Calculated properties

* wurtzite GaN (space group P63mc), Mg on Ga's site next to Mn on Ga's site, charge -1, Cs symmetry: PBEsol at r²SCAN's lattice average distance between the defect Mg atom and 4 neighboring N atoms 2.055 angstrom